{"formula": "hexagonal close-packed Tm", "case": "(0001)-plane biaxial strain: -1.5%", "observed": "unstrained Tm (hexagonal, P63/mmc): ordered moment 7 μB (for Tm, neutron diffraction)", "xc": "PBE", "highest spin moment of any atom [μ_B]": 1.212}
{"formula": "CsNaCoO2", "sg": "#66", "xc": "PBE+U", "highest spin moment of any atom [μ_B]": 2.600}
{"formula": "HMnO2", "sg": "#31", "xc": "PBEsol", "remark": "not the ground state", "highest spin moment of any atom [μ_B]": 3.658}
{"formula": "La4MnFeO8", "sg": "#65", "xc": "PBE+U", "highest spin moment of any atom [μ_B]": 4.470}
{"formula": "MgMnZnN3", "sg": "Cc", "case": "spins alternating (001) planes", "xc": "PBE", "highest spin moment of any atom [μ_B]": 1.195, "E − EFM (FM-initialized reference) [meV per Mn atom]": 41.09}
{"formula": "CsV2PtAu", "sg": "#14", "xc": "PBE", "highest spin moment of any atom [μ_B]": 2.300}
{"formula": "SrV2P4O14", "sg": "#2", "case": "[010] axis strained uniaxially by +1.5%", "xc": "PBEsol", "highest spin moment of any atom [μ_B]": 1.866, "E_strain [meV/atom]": 0.857, "axial stress under uniaxial loading (tensile positive) [GPa]": 1.621}
{"formula": "Ca3CoCrO6", "sg": "#167", "xc": "PBE+U", "highest spin moment of any atom [μ_B]": 2.930}